Computed values

crystal; symmetry; system; theory; mean atomic volume [A^3/atom]
Hf6PtAl2; P-62m; -1% equibiaxial strain in (11-20); HSE; 20.1
Mg3HgTe4; P-43m; uniaxial strain ∥ [001]: -1.5%; r2SCAN+D3(BJ); 33.4